Calculated properties

At the LAK level, Ta3Ga (space group Cmmm) shows a mean density of states in a window of roughly ±0.2 eV centred on E_F of 0.718 states/eV per atom and a ⟨v_F⟩ of 4.373 10⁵ m/s.